Formula	System	Functional	Remark	Diagonal component of the surface stress tensor along the 5.25 Å cell edge (tension positive) [N/m]	in-plane surface stress normal to the 5.25 Å lattice vector (positive = tensile) [N/m]	Absolute in-plane shear surface stress parallel to the 5.25 Å cell edge [N/m]
substrate-free HfO2 film 12 cation layers thick, cut parallel to the (110) plane of the monoclinic P21/c crystal	bare	r2SCAN+rVV10	not checked against measurements	-2.37	1.70	0.26